First-principles data

Within r²SCAN+rVV10, a sheet of plumboselite (Pb₃SeO₅) (layer count 2) is found to have an average distance from each atom to its closest neighbor of 1.998 Å, a vertical distance between the top and bottom atoms of 10.46 Å and a mean layer spacing of 5.371 Å.
A sheet of Tl₂SrO₂ (R-3m, rhombohedral) (layer count 3) was studied in HSE06+D3, where its average distance from each atom to its closest neighbor equals 2.545 Å, its vertical distance between the top and bottom atoms equals 24.40 Å and its mean layer spacing equals 9.234 Å.
The (100) surface of BaAg2InSe4 (I-42m) (3.6 Å film) was studied in r²SCAN, where its average distance from each atom to its closest neighbor equals 2.583 Å, its vertical distance between the film's topmost and bottommost nuclei equals 2.638 Å and its minimum nearest-neighbour distance equals 2.468 Å.
Within r²SCAN, PtLa₆Se₅(010) (C2/m, monoclinic) (12.8 Å thick film) is found to have an average distance from each atom to its closest neighbor of 2.969 Å, a vertical distance between the film's topmost and bottommost nuclei of 10.96 Å and a minimum nearest-neighbour distance of 2.842 Å.
Within HSE06, the (10-10) surface of SrCa2O3 (P-3m1) (9.0 Å film) is found to have an average distance from each atom to its closest neighbor of 2.235 Å, a vertical distance between the film's topmost and bottommost nuclei of 7.500 Å and a minimum nearest-neighbour distance of 2.133 Å.
Within r²SCAN, In₃AuZr₄(110) (P4/mmm, tetragonal) (4.4 Å thick film) is found to have an average distance from each atom to its closest neighbor of 3.008 Å, a vertical distance between the film's topmost and bottommost nuclei of 2.327 Å and a minimum nearest-neighbour distance of 2.828 Å.
CuNi₂Ru(110) (P4/mmm, tetragonal) (3.6 Å thick film) was studied in r²SCAN, where its average distance from each atom to its closest neighbor equals 2.403 Å, its vertical distance between the film's topmost and bottommost nuclei equals 1.872 Å and its minimum nearest-neighbour distance equals 2.373 Å.
A sheet of W₂NbS₄Te₂ (Cm, monoclinic) (1 ML) was studied in r²SCAN+rVV10, where its average distance from each atom to its closest neighbor equals 2.487 Å, its vertical distance between the top and bottom atoms equals 3.660 Å, its unit cell dimension a equals 3.361 Å and its lattice parameter b equals 17.37 Å.
Within r²SCAN, AgAu₄Mn(101) (P4/mmm, tetragonal) (12.5 Å thick film) (remark: not the ground state) is found to have an average distance from each atom to its closest neighbor of 2.779 Å, a vertical distance between the film's topmost and bottommost nuclei of 11.51 Å and a minimum nearest-neighbour distance of 2.645 Å.
ZnLiNaSe₂(110) (C2/m, monoclinic) (11.4 Å thick film) was studied in HSE06, where its average distance from each atom to its closest neighbor equals 2.529 Å, its vertical distance between the film's topmost and bottommost nuclei equals 10.89 Å and its minimum nearest-neighbour distance equals 2.292 Å.
Within r²SCAN+D3(BJ), a sheet of Sb₃Se₄ (C2/m, monoclinic) (1 ML) (remark: doubtful: the cells may differ in a second way, such as a distortion that only some of them made, so their differences needn't come from the stated change) is found to have an average distance from each atom to its closest neighbor of 2.748 Å.
Within HSE06, the (001) surface of NaLiTe (Pnma) (8.3 Å film) is found to have an average distance from each atom to its closest neighbor of 2.812 Å, a vertical distance between the film's topmost and bottommost nuclei of 6.848 Å and a minimum nearest-neighbour distance of 2.651 Å.
Within r²SCAN, NbTiHfN₃(11-20) (P3m1, trigonal) (9.3 Å thick film) is found to have an average distance from each atom to its closest neighbor of 2.072 Å, a vertical distance between the film's topmost and bottommost nuclei of 7.839 Å and a minimum nearest-neighbour distance of 1.965 Å.
AgYSe₂(100) (P-42₁m, tetragonal) (6.6 Å thick film) was studied in HSE06, where its average distance from each atom to its closest neighbor equals 2.566 Å, its vertical distance between the film's topmost and bottommost nuclei equals 6.459 Å and its minimum nearest-neighbour distance equals 2.484 Å.
Within HSE06, PbLaSbO₆(11-20) (P312, trigonal) (10.9 Å thick film) is found to have an average distance from each atom to its closest neighbor of 2.021 Å, a vertical distance between the film's topmost and bottommost nuclei of 10.01 Å and a minimum nearest-neighbour distance of 1.887 Å.
AlFe₄VSi₂(11-20) (R-3m, rhombohedral) (3.9 Å thick film) was studied in r²SCAN (remark: doubtful), where its average distance from each atom to its closest neighbor equals 2.394 Å, its vertical distance between the film's topmost and bottommost nuclei equals 3.310 Å and its minimum nearest-neighbour distance equals 2.378 Å.
Au₂Ni(110) (I4/mmm, tetragonal) (8.0 Å thick film) was studied in GGA-PBEsol, where its average distance from each atom to its closest neighbor equals 2.574 Å, its vertical distance between the film's topmost and bottommost nuclei equals 6.074 Å and its minimum nearest-neighbour distance equals 2.535 Å.
Mo₃W₂Nb₄(11-20) (P-3m1, trigonal) (9.0 Å thick film) was studied in r²SCAN, where its average distance from each atom to its closest neighbor equals 2.691 Å, its vertical distance between the film's topmost and bottommost nuclei equals 6.779 Å and its minimum nearest-neighbour distance equals 2.639 Å.
Mg₆Si₂N(111) (Fm-3m, cubic) (14.6 Å thick film) was studied in r²SCAN, where its average distance from each atom to its closest neighbor equals 2.276 Å, its vertical distance between the film's topmost and bottommost nuclei equals 12.32 Å and its minimum nearest-neighbour distance equals 2.059 Å.
Within GGA-PBEsol, the (100) surface of LaVO3 (Pnma) (11.0 Å film) (remark: not the ground state) is found to have an average distance from each atom to its closest neighbor of 2.031 Å, a vertical distance between the film's topmost and bottommost nuclei of 10.13 Å and a minimum nearest-neighbour distance of 1.880 Å.
Within r²SCAN, the (001) surface of NbNiSi (Pnma) (3.5 Å film) is found to have an average distance from each atom to its closest neighbor of 2.351 Å, a vertical distance between the film's topmost and bottommost nuclei of 2.182 Å and a minimum nearest-neighbour distance of 2.213 Å.
La₆PS₅(010) (C2/m, monoclinic) (18.6 Å thick film) was studied in r²SCAN, where its average distance from each atom to its closest neighbor equals 2.909 Å, its vertical distance between the film's topmost and bottommost nuclei equals 16.77 Å and its minimum nearest-neighbour distance equals 2.815 Å.
Al₂GaAsSb₂(100) (I-4m2, tetragonal) (10.6 Å thick film) was studied in HSE06, where its average distance from each atom to its closest neighbor equals 2.551 Å, its vertical distance between the film's topmost and bottommost nuclei equals 9.130 Å and its minimum nearest-neighbour distance equals 2.432 Å.
A (100) slab of Cs₂AgBiCl₆ (caesium silver bismuth chloride) (I4/m, tetragonal) (11.3 Å thick film) was studied in GGA-PBEsol, where its average distance from each atom to its closest neighbor equals 2.753 Å, its vertical distance between the film's topmost and bottommost nuclei equals 10.47 Å and its minimum nearest-neighbour distance equals 2.426 Å.
Within r²SCAN, CuAuSi(110) (F-43m, cubic) (8.1 Å thick film) is found to have an average distance from each atom to its closest neighbor of 2.440 Å, a vertical distance between the film's topmost and bottommost nuclei of 6.239 Å and a minimum nearest-neighbour distance of 2.400 Å.
Within r²SCAN, Pt₃SrSi₂(10-10) (P6₃/mmc, hexagonal) (3.6 Å thick film) is found to have an average distance from each atom to its closest neighbor of 2.472 Å, a vertical distance between the film's topmost and bottommost nuclei of 2.477 Å and a minimum nearest-neighbour distance of 2.332 Å.
ordered Mg₀.₂Zn₀.₈Zr(101) (P4/mmm, tetragonal) (9.7 Å thick film) was studied in r²SCAN, where its average distance from each atom to its closest neighbor equals 2.841 Å, its vertical distance between the film's topmost and bottommost nuclei equals 8.949 Å and its minimum nearest-neighbour distance equals 2.754 Å.
Within GGA-PBEsol, a (010) film of Cu₃GeO₄ (thickness t ≈ 11 Å (ordered-cell indices), S substitution at the outermost O sites) is found to have an average distance from each atom to its closest neighbor of 1.904 Å, a vertical distance between the top and bottom atoms of 10.58 Å and a separation between a replacement atom and the closest atom in the rest of the thin film of 2.151 Å.
A (001) film of AgMgBa (thickness t ≈ 9 Å (ordered-cell indices), Ca substitution at the outermost Ba sites) was studied in GGA-PBEsol, where its average distance from each atom to its closest neighbor equals 2.919 Å, its vertical distance between the top and bottom atoms equals 7.318 Å and its separation between a replacement atom and the closest atom in the rest of the thin film equals 3.079 Å.
The (111) surface of L12 Ni3Ge (Pm-3m) (6.1 Å film) was studied in r²SCAN, where its average distance from each atom to its closest neighbor equals 2.465 Å, its vertical distance between the film's topmost and bottommost nuclei equals 4.197 Å and its minimum nearest-neighbour distance equals 2.457 Å.
Within r²SCAN+D3(BJ), a sheet of LaTe₂S (Cmcm, orthorhombic) (1 ML) is found to have an average distance from each atom to its closest neighbor of 2.945 Å, a vertical distance between the top and bottom atoms of 8.852 Å and a unit cell dimension a of 4.272 Å.
Within r²SCAN, Au₃Pd₄Sc(100) (I4/mmm, tetragonal) (8.2 Å thick film) is found to have an average distance from each atom to its closest neighbor of 2.745 Å, a vertical distance between the film's topmost and bottommost nuclei of 6.268 Å and a minimum nearest-neighbour distance of 2.686 Å.